DFT results

## adsorbed Si2 on Si-terminated tetragonal MoSi2(112)
rev-vdW-DF2 results
remark: the surface itself rearranges
shortest adsorbate-surface Si-Si bond length: 2.32 Å
smallest bond length between Si of the adsorbate and Mo of the surface: 2.75 Å
Si–Si bond length in the adsorbate: 2.41 Å